La4I9Br3 (space group Pm)
functional: PBEsol
theoretical band gap: 2.37 eV

NaLi2Ac3P4 (space group R-3m)
functional: r²SCAN+rVV10
formation enthalpy: -1.34 eV/atom

CaFe2O6 (space group P-31m)
functional: r²SCAN+U
net spin moment: 0.00 μ_B/atom

YTe (space group P63/mmc)
functional: r²SCAN
net spin moment: 0.00 μ_B/atom